We ran r²SCAN on Y2Be3N4 (Fmmm) and found that its ΔEf is -1.28 eV/atom.
When Co2V2O7 (P-1) is calculated with r²SCAN, the ΔEf is -2.06 eV/atom.